Calculated properties

monoclinic Ni₅Co₂Fe (P2/m, No. 10) | mBEEF | electronic DOS in a window of about ±0.4 eV centered on the Fermi energy: 0.811 states/eV per atom | electron spin polarization in an energy window around EF: -65.46 % | highest spin magnetic moment among all atomic sites: 3.016 Bohr magnetons